GaN [P6<sub>3</sub>mc], wurtzite-type, sheared along [-12-10] on (10-11) with the remaining stresses relaxed to zero | r²SCAN | shortest Ga-N distance (among the unstrained crystal's neighbours, at the highest stress) 1.9 Å | longest Ga-N distance (among the unstrained crystal's neighbours, at the highest stress) 2.08 Å